{"compound": "CaCuSi", "space_group": "P63/mmc", "method": "GGA-PBE", "magnetic moment per atom [Bohr magnetons per atom]": 0.00}
{"compound": "ScGa5(BO3)6", "space_group": "P-1", "method": "G0W0@r²SCAN, before the exciton", "theoretical QP gap Eg (G₀W₀, no e–h interaction) [eV]": 7.32}